Computed values

| crystal | functional | remark | result |
|---|---|---|---|
| CaZrO$_{3}$/La$_{0.5}$Y$_{0.5}$Sc$_{0.5}$Lu$_{0.5}$O$_{3}$ heterojunction, strained to PrScO$_{3}$ (001) | a dielectric-dependent hybrid with spin–orbit coupling | - | VBO (first layer − the second layer) -0.788 eV; calculated bandgap of the first layer 6.12 eV; calculated bandgap of the second layer 6.49 eV |
| β-Ga$_{2}$O$_{3}$/β-In$_{0.5}$Ga$_{1.5}$O$_{3}$ heterojunction, strained to β-AlIn$_{0.5}$Ga$_{0.5}$O$_{3}$ (001) | a dielectric-dependent hybrid with spin–orbit coupling | this method failed a lab check: barrier for holes | VBO (first layer − the second layer) -0.0451 eV |
| β-AlIn$_{0.5}$Ga$_{0.5}$O$_{3}$/β-Al$_{0.75}$In$_{0.5}$Ga$_{0.75}$O$_{3}$ heterojunction, strained to β-Ga$_{2}$O$_{3}$ ($\bar{2}$01) | a dielectric-dependent hybrid with spin–orbit coupling | this method failed a lab check: barrier for holes | VBO (first layer − the second layer) -0.0670 eV |
| junction between Ba0.5Ca0.5Zr0.75Ge0.25O3 and BiAl0.25Sc0.75O3, (001) orientation, at the in-plane lattice constant of AgNbO3 | a dielectric-dependent hybrid with spin–orbit coupling | - | VBO (first layer − the second layer) -1.54 eV; calculated bandgap of the first layer 5.74 eV; calculated bandgap of the second layer 3.36 eV |